First-principles data

* fourth transition state in the aqueous cleavage of the Si-N bond of Si(NHSiH3)(NH2)2-NHSiH3 (a cluster model of silicon nitride) by HF with H3O⁺, 3 further explicit waters, etchant at 1 mol/L, its parts already together, associative path; at this point: 2 H transfers: ωB97M-V/SMD//B3LYP-D4 Si-N Wiberg bond order (bond to the leaving group) 0.60, IAO charge on the central Si atom 1.74 e, partial charge on the leaving nitrogen from intrinsic atomic orbital analysis -1.12 e
* a-SiO2 with a surface OH coverage of 4.1 per nm², reaction [C7H18NO2Si]* + Ru(tmm)(CO)3 → [C7H18NO2Si]Ru(tmm)(CO)2* + CO (Ru(tmm)(CO)3 = tricarbonyl(trimethylenemethane)ruthenium) at a full inhibitor layer of (3-aminopropyl)triethoxysilane (bound by APTES + H* → SiC7H18NO2* + C2H6O; 1.4 per nm²), simulation cell cross-section 1.45 nm²: rev-vdW-DF2//r²SCAN+rVV10 (remark: not checked against measurements; an unconfirmed saddle; one patch of a glass that a learned potential made; other bonds change too; the slab has a lower form) TS energy relative to separated reactants 1.02 eV, transition-state energy relative to the adsorbed state 1.56 eV
* 1,3-dimethylimidazol-2-ylidene adsorbed on diamond(100)-(2×1), with one H on each dimer atom, not dissociated, surface concentration 0.99E14 cm-2: HSE06-D3//r²SCAN+rVV10 (remark: not checked against measurements) binding energy to the surface (negative if bound) -0.51 eV
* amorphous HfO2 surface at a coverage of 6.7 OH per nm², N atom (bonded to 3 C; one of 2 alike) of intact adsorbed 1,3-dimethylimidazol-2-ylidene, coverage 0.84 × 10¹⁴ cm⁻²: PBEsol ΔSCF on r²SCAN+rVV10 geometries (remark: not checked against measurements; one small patch, and a learned potential made the glass) core-level N 1s binding-energy shift (relative to N bonded to 3 C in gaseous IMe) -0.23 eV
* 4H-SiC, Mn_Si, site 2a, first shell 4 × C at 1.88 Å on average, in the dopant's best-case growth limit, with Mn at -0.39 eV and Si at -0.59 eV versus their elemental reference phases: r²SCAN with HSE06 band edges (remark: not checked against measurements) defect formation energy at the valence band maximum (q = +1) 1.22 eV, defect formation energy at the valence band maximum (q = 0) 2.68 eV, defect formation energy at the valence band maximum (q = -1) 4.58 eV, defect formation energy at the valence band maximum (q = -2) 7.06 eV, E_form (E_F at midgap) 2.68 eV
* gas-phase reaction Cu(dmap)2 → CuH(dmap) + CH3N(CH3)CH2C(CH3)O, dmap: 1-dimethylamino-2-propoxide: transition-state theory on ωB97M(2)//PBE0-D3(BJ) with Lindemann falloff (remark: the same calculation in ωB97M-V missed its lab check on main-group rates; the saddle lies below the separated products) common logarithm of the gas-phase rate coefficient in s⁻¹ at 300 °C, N2 pressure 100 Pa -0.2
* Lu-substituted AlN in the layered hexagonal phase, kept flat, with Lu at 16.7% cation-site occupancy, film constrained in plane to the (0001) net of the wurtzite phase, equibiaxial strain +2%, alloy modeled by one Al40Lu8N48 SQS: LDA (remark: not checked against measurements) lattice constant a 3.252 Å, lattice constant c 4.398 Å
* NiSi [Pnma], randomly placed Si vacancies, 6.2 per 100 lattice sites, or 12% of the Si sites, atoms at rest, averaged over directions: PBEsol + Kubo-Greenwood (remark: not checked against measurements; many defects may have changed form on relaxing; a cell changed shape, which a film might not allow) residual resistivity ρ_0 87.0 μΩ-cm, ρ_res/c (c = defect concentration) 14 μΩ cm per % of sites
* vacancy-compensated, anion-doped Pca2₁ HfO2 with N on 3.12% of anion sites and 1.56% of O sites empty, epitaxial (111) film, in-plane biaxial strain of 0%, Hf32O61N2 supercell: LDA (remark: not checked against measurements) mean static k value at fixed strain 21.1, κ along the surface normal of the film (static, fixed strain) 21.0, orientationally averaged ε_∞ 5.24, long-axis (a) static dielectric constant, strain-clamped 19.2, strain-clamped static dielectric constant ε_bb 22.6, static k value along the polar c axis at fixed strain 21.4
* amorphous InGaZnO4 of low density (5.53 g/cm³), O atom (neighbours Ga at 1.80 Å (which has 4 O), Zn at 1.99 Å (4 O), In at 2.17 Å (5 O)), defect-free, quenched sample 4, 1 eV broadening, energy scale calibrated to ZnO's measured peak: r²SCAN with a full core hole (remark: not checked against measurements; a learned potential made the glass) O K-edge absorption cross section at the 1st of 3 peaks 0.82 Mb, absolute height of the 2nd of 3 peaks in the oxygen K-edge absorption spectrum 0.71 Mb, oxygen K-edge X-ray absorption cross section at peak 3 of 3 0.79 Mb
* ZrF4(100) in the β phase, reaction Zr* + 4 F* + 3 NH3(g) → Zr vacancy + ZrF(NH2)3(g) + 3 HF(g) at a top Zr atom (originally bonded to 6 F), 1.54 nm^2 surface supercell: ωB97M-V//r²SCAN+rVV10 (remark: r2SCAN+rVV10 missed its lab check on which materials etch) energy of the overall reaction per atom removed 7.24 eV
* the reaction SiH2Cl2* → SiH2Cl* + Cl* on Si-terminated CoSi2(111) precovered with 16.1 Si per nm², 1.12 nm² cell: RPBE//rev-vdW-DF2 (remark: not checked against measurements) surface reaction energy ΔE, each adsorbate in its own cell -0.67 eV
* interstitial O in the subsurface of Al/Ni-terminated NiAl(110), O coverage of 1.4 atoms/nm², most favorable site at most 2.15 Å beneath the surface: rev-vdW-DF2 height of the oxygen atom over the uppermost atoms of the pristine surface -1.49 Å, nearest O–Al separation 1.82 Å, nearest O–Ni separation 1.94 Å, q_Bader(O) -1.48 e
* a stack of α-In2Se3 (fourfold side down), α-In2Se3 (fourfold side up) and α-In2Se3 (fourfold side down) (bottom to top) in AbBcA BaCcB CaAbC stacking, sites lettered from the bottom, anions in capitals: rev-vdW-DF2 (remark: not checked against measurements) atom-averaged electrostatic potential of layer 2 minus that of layer 1 (counting from the bottom) 38.4 mV, atom-averaged electrostatic potential of layer 3 minus that of layer 2 (counting from the bottom) -30.3 mV
* Si, C_i–Al_Si complex, charge 0, C2v symmetry, local vibrational mode: the 3rd highest of 3: HSE06 at r²SCAN's lattice ω_harm (64-site cell, 1 k-point) 539 cm-1
* strained Si0.75Ge0.25(001)-(2×1):H, lattice-matched in plane to Si (strain −1.0%), reaction Si3H8(g) + H* → SiH3* + Si2H6(g) (exchange with a surface group; the molecule's Si atom gives one of its own H atoms to the leaving group, and takes the surface's) at a surface Si atom, periodic surface cell, 2.36 nm²: RPBE//r²SCAN+rVV10 (remark: not checked against measurements; one random arrangement of the alloy) forward reaction barrier from the adsorbed state 1.66 eV, transition state energy with respect to the isolated reactants 2.10 eV, backward barrier from the adsorbed products 1.92 eV, overall energy barrier including desorption (largest rise from any state to a later one) 2.10 eV
* transition state of the gas-phase reaction SiCl3(CH2CH2CH3) + SiH3OSiOSiH3 → SiCl(OSiH3)2(SiCl2(CH2CH2CH3)), singlet path; second reactant: a molecular model of a twofold Si, which is a silylene; surface modeled: silica: ωB97X-D3(BJ) absolute value of the imaginary frequency 155 cm-1, Hirshfeld charge of the first reactant fragment -0.15 e
* amorphous indium gallium zinc oxide with an atomic ratio of In:Ga:Zn = 5:1:6, Zn atom (bonded to 4 O; 2.39 Å from the defect) at interstitial H (charge +1; as a hydroxyl; nearest metals Zn at 2.4 Å, Zn at 2.4 Å, In at 2.5 Å, Zn at 2.8 Å and In at 2.9 Å): HSE06 on r²SCAN geometries (remark: such values missed their lab check; a learned potential made the glass) ⁶⁷Zn quadrupole coupling constant (C_Q) 14.2 MHz
* t-HfO2 (P42/nmc) with 6.25% N on the anion sites and 3.12% compensating O vacancies (per O site), no applied stress or strain, modeled with a Hf32O58N4 cell: r²SCAN+rVV10 (remark: not checked against measurements; the tetragonal cell is distorted, and is tetragonal only on average) shortest edge length of the pseudo-cubic unit cell 5.059 Å, intermediate pseudocubic lattice constant 5.078 Å, longest edge of the pseudocubic cell 5.128 Å
* surface step H2O* + I* → HI* + OH* on the (110) face of tungsten: harmonic transition-state theory on rev-vdW-DF2 (remark: this method missed its lab check on barriers) log10 of the forward rate constant in site⁻¹ s⁻¹ at 200 °C and unit coverages 0.7, log10 of the forward rate constant in site⁻¹ s⁻¹ at 300 °C and unit coverages 2.7, log10 of the forward rate constant in site⁻¹ s⁻¹ at 400 °C and unit coverages 4.0, 300 °C reverse rate constant per site at unit coverages, log10(k/s⁻¹) 11.6
* gaseous AlCl(OtBu), name: (tert-butoxo)chloroaluminium: binary-encounter-Bethe (BEB) theory on Hartree-Fock orbitals with an ωB97M-V threshold (remark: not checked against measurements) σ_max (total electron-impact ionization) 17.5 Å², electron energy at the peak of the ionisation cross section 74 eV
* a free-standing (001) film of 6 cation layers cut from polar orthorhombic (Pca21) ZrO2, polar axis c, with 1 × (O replaced by N on the positive face and H⁺ added on the negative face) per 27 Å² cell: r²SCAN+rVV10 (remark: not checked against measurements) mean bond length of N bound to 4 cations (inside the film) 2.12 Å, mean Bader charge of N bound to 4 cations (inside the film) -1.66 e
* the second transition state in the aqueous cleavage of the Si-N bond of Si(NH2)2F-NHSiH3 (a cluster model of silicon nitride) by two HF, 3 further explicit waters, etchant at 1 mol/L, its parts already together, associative path; at this point: H transfer: B3LYP-D4/C-PCM Si–N distance to the leaving group 1.711 Å, absolute value of the imaginary frequency 590 cm-1
* first transition state in the aqueous cleavage of the Si-N bond of SiF-NH at a corner of the cage Si4(NH)6, whose other corners bear H (a cluster model of silicon nitride) by HF with H3O⁺, 3 further explicit waters, etchant at 1 mol/L, its parts already together, associative path; at this point: Si-F forms and 2 H transfers: B3LYP-D4/C-PCM Si–N distance to the leaving group 1.855 Å, absolute value of the imaginary frequency 162 cm-1, length of the forming Si–F bond 2.370 Å, angle between the incoming and leaving groups at the reaction center 174 deg
* Langmuir–Hinshelwood step cyclo[CCHCH(O)CHCHCH](a) + O(a) → cyclo[CCCH(O)CHCHCH](a) + OH(a) over Mo(321): harmonic transition-state theory on r²SCAN+rVV10//rev-vdW-DF2 (remark: the same calculation in rev-vdW-DF2 missed its lab check on barriers) log10 of the forward rate constant in site⁻¹ s⁻¹ at 200 °C and unit coverages 1.3, log10 of the forward rate constant in site⁻¹ s⁻¹ at 300 °C and unit coverages 3.4, log10 of the forward rate constant in site⁻¹ s⁻¹ at 400 °C and unit coverages 4.9, 300 °C reverse rate constant per site at unit coverages, log10(k/s⁻¹) 1.6
* pair of neutral Be and F atoms in vacuum, lowest potential curve found, separated-atom asymptote set to zero: scalar-relativistic CCSD(T) (remark: not checked against measurements) pair potential V(r) at r = 0.05 Å 7544.7 eV, pair potential V(r) at r = 0.07 Å 4848.0 eV, pair potential V(r) at r = 0.1 Å 2929.2 eV, pair potential V(r) at r = 0.125 Å 2077.7 eV, pair potential V(r) at r = 0.15 Å 1533.2 eV, pair potential V(r) at r = 0.2 Å 900.3 eV
* W2C [P-31m, #162], Ti_W: PBEsol on r²SCAN geometries (remark: not checked against measurements) solution energy of Ti relative to bulk Ti and bulk W -1.84 eV
* pair of neutral Ar and K atoms in vacuum, lowest electronic state found, head-on collision, vs. center-of-mass energy: scalar-relativistic PBE0 (remark: not checked against measurements) minimum approach distance at an energy of 1 eV 2.383 Å, minimum approach distance at an energy of 3 eV 2.069 Å, minimum approach distance at an energy of 10 eV 1.715 Å, minimum approach distance at an energy of 30 eV 1.369 Å, minimum approach distance at an energy of 100 eV 0.988 Å, minimum approach distance at an energy of 300 eV 0.724 Å
* gas-phase dissociative ionization e⁻ + ZnEtBr → ZnBr + C2H5⁺ + 2 e⁻: CCSD(T)//ωB97X-D3(BJ) (remark: not checked against measurements) E_th (thermochemical, 0 K) 11.12 eV
* gas-phase dissociative ionization e⁻ + GeH2(iBu) → GeH(iBu) + H⁺ + 2 e⁻: B2GP-PLYP-D3(BJ)//ωB97X-D3(BJ) (remark: not checked against measurements) E_th (thermochemical, 0 K) 15.92 eV
* Ta2N [P-31m, #162], Cl at a vacancy trap on the Ta sublattice, 5 Ta and 4 N around the chlorine atom: r²SCAN+rVV10 on rescaled r²SCAN geometries (remark: not checked against measurements; the lowest interstitial has a host atom off its site, which may take a high barrier to reach) E_b of interstitial Cl to the vacancy (no ZPE, E_b > 0 for attraction) 4.88 eV, vacancy trap binding energy for the chlorine interstitial (attraction positive, r2SCAN ZPVE included) 4.90 eV
* the gas-phase dissociative ionization e⁻ + SeMe(vinyl) → SeMe⁺ + C2H3 + 2 e⁻: ωB97M-V//ωB97X-D3(BJ) (remark: not checked against measurements) E_th (thermochemical, 0 K) 11.92 eV